Simulation summary

We ran r²SCAN+rVV10 on an antiparallel bilayer of PtS2 in AbC AcB stacking (at +4% biaxial strain, sites lettered from the bottom, anions in capitals) (remark: not checked against measurements) and found that its perpendicular distance between facing atomic planes of neighbouring layers is 2.804 Å, its electrostatic potential step Δφ across the slab (vacuum above minus below) is 99.0 mV, its interlayer shear mode frequency in the rigid-layer approximation is 20.2 cm-1, its LB mode frequency (rigid-layer approximation) is 31.7 cm-1, its interlayer electrostatic potential difference (top minus bottom, averaged over each layer's atoms) is 92.4 mV and its 2D electron density lost by the bottom layer to the top layer is -3.77 ×10¹² cm⁻².

When an antiparallel bilayer of SnSe2 in AbC AcB stacking (sites lettered from the bottom, anions in capitals) is calculated with rev-vdW-DF2 (remark: not checked against measurements; sensitive to the choice of valence shells), the perpendicular distance between facing atomic planes of neighbouring layers is 2.888 Å.

When a bilayer of H-WSTe (S-W-Te from the bottom) on WSe2 in AbA BcB stacking (sites lettered from the bottom, anions in capitals, strained to a common lattice) is calculated with DFT (LDA) (remark: not checked against measurements), the perpendicular distance between facing atomic planes of neighbouring layers is 2.909 Å, the electrostatic potential step Δφ across the slab (vacuum above minus below) is 1208.9 mV, the interlayer shear mode frequency in the rigid-layer approximation is 18.4 cm-1 and the LB mode frequency (rigid-layer approximation) is 27.4 cm-1.

We ran r²SCAN+rVV10 on a WSSe/MoSe<sub>2</sub> heterobilayer with AbA BaB stacking (WSSe on top, Se-W-S from bottom to top) (sites lettered from the bottom, anions in capitals, strained to a common lattice) (remark: not checked against measurements) and found that its perpendicular distance between facing atomic planes of neighbouring layers is 3.282 Å, its electrostatic potential step Δφ across the slab (vacuum above minus below) is -671.5 mV, its interlayer shear mode frequency in the rigid-layer approximation is 16.6 cm-1, its LB mode frequency (rigid-layer approximation) is 28.4 cm-1 and its 2D electron density lost by the bottom layer to the top layer is -1.01 ×10¹² cm⁻².

We ran rev-vdW-DF2 on a parallel bilayer of H-MoTe2 in AbA BcB stacking (at +4% biaxial strain, sites lettered from the bottom, anions in capitals) (remark: not checked against measurements; sensitive to the choice of valence shells) and found that its perpendicular distance between facing atomic planes of neighbouring layers is 3.330 Å.

When bilayer 3R-WSe<sub>2</sub> with stacking sequence AbA-BcB from bottom to top (under a vertical pressure of 4 GPa, sites lettered from the bottom, anions in capitals) is calculated with optB86b-vdW (remark: not checked against measurements; sensitive to the choice of valence shells), the perpendicular distance between facing atomic planes of neighbouring layers is 2.852 Å.

When a T-phase ZrSe<sub>2</sub> homobilayer with parallel AA stacking (sites lettered from the bottom, anions in capitals) is calculated with r²SCAN+rVV10, the perpendicular distance between facing atomic planes of neighbouring layers is 3.076 Å, the interlayer shear mode frequency in the rigid-layer approximation is 17.0 cm-1 and the LB mode frequency (rigid-layer approximation) is 32.1 cm-1.

We ran r²SCAN+rVV10 on bilayer 3R-WS<sub>2</sub> with stacking sequence AbA-BcB from bottom to top (at -4% biaxial strain, sites lettered from the bottom, anions in capitals) (remark: not checked against measurements) and found that its perpendicular distance between facing atomic planes of neighbouring layers is 3.188 Å, its electrostatic potential step Δφ across the slab (vacuum above minus below) is -40.3 mV, its interlayer shear mode frequency in the rigid-layer approximation is 15.7 cm-1, its LB mode frequency (rigid-layer approximation) is 28.3 cm-1, its valence band splitting at the K point (top two bands) is 45 meV and its interlayer electrostatic potential difference (top minus bottom, averaged over each layer's atoms) is -38.8 mV.

We ran optB86b-vdW on double-layer WSSe with AbA BcB stacking order and S-terminated outer surfaces (planes S, W, Se, Se, W, S) (sites lettered from the bottom, anions in capitals) (remark: not checked against measurements; sensitive to the choice of valence shells) and found that its perpendicular distance between facing atomic planes of neighbouring layers is 3.244 Å.

We ran optB86b-vdW on 2L BN (parallel, Ab/Bc) (under a vertical pressure of 0.5 GPa, sites lettered from the bottom, anions in capitals) (remark: not checked against measurements; sensitive to the choice of valence shells) and found that its perpendicular distance between facing atomic planes of neighbouring layers is 3.222 Å.

We ran DFT (LDA) on bilayer HfSe<sub>2</sub> (antiparallel, AbC AcB stacking) (under a vertical pressure of 4 GPa, sites lettered from the bottom, anions in capitals) (remark: not checked against measurements) and found that its perpendicular distance between facing atomic planes of neighbouring layers is 2.661 Å, its electrostatic potential step Δφ across the slab (vacuum above minus below) is 134.8 mV, its interlayer shear mode frequency in the rigid-layer approximation is 19.6 cm-1, its LB mode frequency (rigid-layer approximation) is 47.7 cm-1 and its interlayer electrostatic potential difference (top minus bottom, averaged over each layer's atoms) is 105.0 mV.

We ran rev-vdW-DF2 on a parallel bilayer of ZrS2 on H-MoTe2 in AbA BcA stacking (sites lettered from the bottom, anions in capitals, strained to a common lattice) (remark: not checked against measurements; rough, as the gap is nearly or fully closed; sensitive to the choice of valence shells) and found that its perpendicular distance between facing atomic planes of neighbouring layers is 3.112 Å.

When an antiparallel bilayer of Bi2Se3 on InSe in AbbA BaCbA stacking (sites lettered from the bottom, anions in capitals, strained to a common lattice) is calculated with optB86b-vdW (remark: not checked against measurements; sensitive to the choice of valence shells), the perpendicular distance between facing atomic planes of neighbouring layers is 2.980 Å.

We ran DFT (LDA) on bilayer α-In<sub>2</sub>Se<sub>3</sub> with oppositely polarized layers (tetrahedral sides outward) in AbBcA BaCcB registry (under a vertical pressure of 8 GPa, sites lettered from the bottom, anions in capitals) (remark: not checked against measurements; rough, as the gap is nearly or fully closed; a layer's own planes slip at some shifts, so it may keep its form only by symmetry; the stacking is a saddle in r2SCAN+rVV10 once the layers' own planes may shear) and found that its perpendicular distance between facing atomic planes of neighbouring layers is 2.229 Å, its electrostatic potential step Δφ across the slab (vacuum above minus below) is 86.8 mV, its interlayer shear mode frequency in the rigid-layer approximation is 28.1 cm-1, its LB mode frequency (rigid-layer approximation) is 49.5 cm-1 and its interlayer electrostatic potential difference (top minus bottom, averaged over each layer's atoms) is 87.8 mV.

We ran optB86b-vdW on a vertical heterostructure of anti-aligned WSe<sub>2</sub> (bottom, AbA) and MoSe<sub>2</sub> (top, BaB) monolayers (sites lettered from the bottom, anions in capitals, strained to a common lattice) (remark: not checked against measurements; sensitive to the choice of valence shells) and found that its perpendicular distance between facing atomic planes of neighbouring layers is 3.180 Å.

When an antiparallel bilayer of PtSe2 in AbC AcB stacking (at -4% biaxial strain, sites lettered from the bottom, anions in capitals) is calculated with DFT (LDA) (remark: not checked against measurements), the perpendicular distance between facing atomic planes of neighbouring layers is 2.795 Å, the electrostatic potential step Δφ across the slab (vacuum above minus below) is 101.6 mV, the interlayer shear mode frequency in the rigid-layer approximation is 19.1 cm-1, the LB mode frequency (rigid-layer approximation) is 26.5 cm-1 and the interlayer electrostatic potential difference (top minus bottom, averaged over each layer's atoms) is 86.3 mV.

We ran r²SCAN+rVV10 on the AbC AcB structure of the antiparallel (AP) bilayer with PtSe<sub>2</sub> above HfSe<sub>2</sub> (sites lettered from the bottom, anions in capitals, strained to a common lattice) (remark: not checked against measurements) and found that its perpendicular distance between facing atomic planes of neighbouring layers is 3.116 Å, its electrostatic potential step Δφ across the slab (vacuum above minus below) is -31.9 mV, its interlayer shear mode frequency in the rigid-layer approximation is 13.9 cm-1, its LB mode frequency (rigid-layer approximation) is 26.5 cm-1 and its 2D electron density lost by the bottom layer to the top layer is 1.13 ×10¹² cm⁻².

We ran DFT (LDA) on a bilayer of WSSe (Se-W-S from the bottom) on MoSSe (S-Mo-Se from the bottom) in AbA BcB stacking (sites lettered from the bottom, anions in capitals, strained to a common lattice) (remark: not checked against measurements) and found that its perpendicular distance between facing atomic planes of neighbouring layers is 3.125 Å, its electrostatic potential step Δφ across the slab (vacuum above minus below) is 11.3 mV, its interlayer shear mode frequency in the rigid-layer approximation is 18.6 cm-1 and its LB mode frequency (rigid-layer approximation) is 29.1 cm-1.

When a WSSe/WSe<sub>2</sub> heterobilayer with AbA BaB stacking (WSSe on top, S-W-Se from bottom to top) (sites lettered from the bottom, anions in capitals, strained to a common lattice) is calculated with DFT (LDA) (remark: not checked against measurements), the perpendicular distance between facing atomic planes of neighbouring layers is 2.997 Å, the electrostatic potential step Δφ across the slab (vacuum above minus below) is 598.8 mV, the interlayer shear mode frequency in the rigid-layer approximation is 17.7 cm-1 and the LB mode frequency (rigid-layer approximation) is 28.9 cm-1.

We ran optB86b-vdW on the AbC AbC stacking configuration of the parallel SnSe<sub>2</sub>-on-HfSe<sub>2</sub> bilayer (sites lettered from the bottom, anions in capitals, strained to a common lattice) (remark: not checked against measurements; sensitive to the choice of valence shells) and found that its perpendicular distance between facing atomic planes of neighbouring layers is 3.024 Å.

We ran r²SCAN+rVV10 on the AbA BaC structure of the antiparallel (AP) bilayer with PtS<sub>2</sub> above H-MoTe<sub>2</sub> (sites lettered from the bottom, anions in capitals, strained to a common lattice) (remark: not checked against measurements) and found that its perpendicular distance between facing atomic planes of neighbouring layers is 3.262 Å, its electrostatic potential step Δφ across the slab (vacuum above minus below) is -262.9 mV, its interlayer shear mode frequency in the rigid-layer approximation is 16.1 cm-1, its LB mode frequency (rigid-layer approximation) is 27.8 cm-1 and its 2D electron density lost by the bottom layer to the top layer is 8.12 ×10¹² cm⁻².

We ran optB86b-vdW on an antiparallel bilayer of HfS2 on ZrS2 in AbC AcB stacking (sites lettered from the bottom, anions in capitals, strained to a common lattice) (remark: not checked against measurements; sensitive to the choice of valence shells) and found that its perpendicular distance between facing atomic planes of neighbouring layers is 3.005 Å.

When bilayer 3R-MoSe<sub>2</sub> with stacking sequence AbA-BcB from bottom to top (at +1% biaxial strain, sites lettered from the bottom, anions in capitals) is calculated with optB86b-vdW (remark: not checked against measurements; sensitive to the choice of valence shells), the perpendicular distance between facing atomic planes of neighbouring layers is 3.148 Å.

We ran rev-vdW-DF2 on a parallel bilayer of InSe in AbbA BccB stacking (under a vertical pressure of 2 GPa, sites lettered from the bottom, anions in capitals) (remark: not checked against measurements; sensitive to the choice of valence shells) and found that its perpendicular distance between facing atomic planes of neighbouring layers is 2.718 Å.

We ran r²SCAN+rVV10 on bilayer 3R-MoS<sub>2</sub> with stacking sequence AbA-BcB from bottom to top (at -1% biaxial strain, sites lettered from the bottom, anions in capitals) (remark: not checked against measurements) and found that its perpendicular distance between facing atomic planes of neighbouring layers is 3.125 Å, its electrostatic potential step Δφ across the slab (vacuum above minus below) is -51.2 mV, its interlayer shear mode frequency in the rigid-layer approximation is 20.9 cm-1, its LB mode frequency (rigid-layer approximation) is 35.8 cm-1, its valence band splitting at the K point (top two bands) is 55 meV and its interlayer electrostatic potential difference (top minus bottom, averaged over each layer's atoms) is -50.0 mV.

When 1L MoSSe (Se-Mo-S, Se side down) on 1L MoSe<sub>2</sub> in the AbA BcB configuration (sites lettered from the bottom, anions in capitals, strained to a common lattice) is calculated with rev-vdW-DF2 (remark: not checked against measurements; sensitive to the choice of valence shells), the perpendicular distance between facing atomic planes of neighbouring layers is 3.187 Å.

We ran rev-vdW-DF2 on a parallel bilayer of H-WTe2 on H-MoTe2 in AbA BcB stacking (sites lettered from the bottom, anions in capitals, strained to a common lattice) (remark: not checked against measurements; sensitive to the choice of valence shells) and found that its perpendicular distance between facing atomic planes of neighbouring layers is 3.457 Å.